Computed values

[r²SCAN+rVV10] BaCa2MgSi2O8 [P-3], (11-20) surface: γ_surf = 1.32 J/m^2
[r2SCAN] (01-15) ordered Ba0.75Ca0.25Si2 surface [R32, #155]: γ_surf = 0.77 J/m^2
[r²SCAN+rVV10] (110) YAgSb surface [F-43m, #216]: γ_surf = 0.60 J/m^2
[r2SCAN] (210) spinel CuCr2Te4 surface: γ_surf = 0.63 J/m^2
[PBEsol] (001) Tm2CoIn8 surface [P4/mmm, #123], no spin: γ_surf = 0.92 J/m^2
[r2SCAN] Fe8Ga2Sn [C2/m], (20-1) surface: γ_surf = 1.49 J/m^2
[r²SCAN+rVV10] CuAu-ordered GaAlAs2 [P-4m2], (100) surface: γ_surf = 0.92 J/m^2
[r²SCAN+rVV10] (10-12) CaSb4Te7 surface [P-3m1, #164]: γ_surf = 0.46 J/m^2